Simulation summary

AlN, complex formed by Al-site B and Al-site Ge, charge 0, spin 1/2, about C1 symmetry, nucleus: Al with 4 N at 1.88 to 1.89 Å, 3.18 Å from the atom with the most spin by r2SCAN on HSE06 geometries (remark: this charge is never the stable one) => quadrupole coupling constant C_Q(²⁷Al) 1.52 MHz, Voronoi spin population of the atom 0.009 electrons